HfZrO₄ (Pc), tantalum–vacancy complex (Ta(Hf)–V(Hf)), polar orthorhombic phase, Hf and Zr in alternate (001) planes, charge -3, atom: Ta with 7 O at 1.97 to 2.19 Å, part of the defect; r²SCAN ΔSCF (remark: such values missed their lab check, which had only other elements; the frozen core may make Ta's shifts 10 to 20% too large); Ta 4f XPS chemical shift vs. Ta on the Hf site (q = +1) -0.81 eV; initial-state contribution to the Ta 4f core-level shift relative to substitutional Ta on the Hf site in charge state +1 -0.81 eV; core-hole screening contribution to the Ta 4f binding-energy shift with respect to substitutional Ta_Hf with charge +1 0.00 eV
monoclinic ZrO2 (P21/c), Sr on Zr's site next to Ta on Zr's site, charge -1, atom: Ta with 7 O at 1.91 to 2.25 Å, part of the defect; r²SCAN ΔSCF (remark: such values missed their lab check, which had only other elements; the frozen core may make Ta's shifts 10 to 20% too large); Ta 4f XPS chemical shift vs. Ta on the Zr site (q = +1) -0.53 eV; initial-state contribution to the Ta 4f core-level shift relative to substitutional Ta on the Zr site in charge state +1 -0.55 eV; core-hole screening contribution to the Ta 4f binding-energy shift with respect to substitutional Ta_Zr with charge +1 0.02 eV